Mg2TaN3 (C2/m), (010) surface, 9.2 Å film | WC | electron affinity 4.0 eV